DFT results

We ran r2SCAN on Y3IrO6 (R-3) and found that its formation energy is -3.0 eV per atom.
When KGeON (Pca21) is calculated with r2SCAN, the high-frequency edge of the phonon DOS is 864 cm^-1, the highest Γ-point LO phonon wavenumber is 864 cm^-1, the phonon band center is 355 cm^-1, the Debye temperature from the first moment of the phonon density of states is 680 K, the largest gap in the phonon spectrum is 260 cm^-1 and the ZPE is 65.9 meV/atom.